Calculated properties

Calculations on BeMg2CdTe4 (space group P-42m, #111) with r2SCAN yield a static relative permittivity of 8.6.
Calculations on calcium indium oxide (space group Cmcm, #63) with PBEsol yield a static relative permittivity of 21.8.
With r2SCAN+D3(BJ), we obtain for alpha-silver gallate (remark: doubtful) a static relative permittivity of 10.6.
Calculations on lanthanum scandium oxide (space group P-6m2, #187) with SOGGA yield a static relative permittivity of 16.4. When LaScO3 (Pnma) is measured, the static permittivity is 30 (298 K).
Calculations on Ag2InGaO4 (space group P-3m1) with PBEsol (remark: doubtful) yield a static relative permittivity of 10.6.
Calculations on ScIn2N3 (space group P-3m1, #164) with SOGGA (remark: doubtful) yield a static relative permittivity of 37.7.
Calculations on Ba3STe2 (space group P-3m1, #164) with PBEsol yield a static relative permittivity of 13.9.
Calculations on zincblende magnesium telluride (+1.6% biaxial strain in the (001) plane) with PBEsol yield a static relative permittivity of 8.0. When unstrained MgTe (β, wurtzite, P63mc) is measured, the static permittivity is 6.1.
With r2SCAN, we obtain for Ga2Si2S3O3 (space group P1) (on the lattice of Al2Si2S3O3) a static relative permittivity of 11.7.
Calculations on ZnIn3AsS4 (space group P1, #1) with PBEsol (remark: doubtful) yield a static relative permittivity of 11.0.
Calculations on AgGeP (space group R3m, #160) with PBEsol (remark: doubtful) yield a static relative permittivity of 14.0.
Calculations on BeMg3Te4 (space group P-43m) with r2SCAN+D3(BJ)-ATM yield a static relative permittivity of 7.7.